First-principles data

- gas-phase reaction Zr(MeCp)2Me(OMe) + HF → Zr(MeCp)MeF(OMe) + MeCpH: ωB97M(2)//PBE0-D3(BJ) (remark: not checked against measurements) ΔrH(298 K) -20.7 kJ mol⁻¹
- gas-phase reaction CH3CH2C(O)CHCHCCH → CHCCHCHCO + C2H5: CCSD(T)//PBE0-D3(BJ) heat of reaction, ΔH, at 298 K 326.5 kJ mol⁻¹